Simulation summary

Crystal, Case, Method, Remark, "lg of the substrate-to-substrate uptake rate ratio, W(110) divided by Si₃N₄, T = 150 °C", "lg of the substrate-to-substrate uptake rate ratio, W(110) divided by Si₃N₄, T = 250 °C", "lg of the substrate-to-substrate uptake rate ratio, W(110) divided by Si₃N₄, T = 350 °C"
pristine W(110) compared with an amorphous Si₃N₄ surface carrying 4.3 NH₂ and 4.3 NH groups per nm², "initial uptake of Mo(CO)6 after the inhibitor 1-hexyne (100 Pa; a full layer wherever it stays), precursor supplied at 10 Pa", transition-state theory on rev-vdW-DF2//r2SCAN+rVV10 (no better than guessing on published processes), "this method missed its lab check on sticking probabilities; first steps on ideal surfaces, not a film's selectivity; one patch of a glass that a learned potential made; the slab has a lower form; this approach missed its lab check on selectivity; uptake on W(110) is rough", -46.8, -38.3, -32.5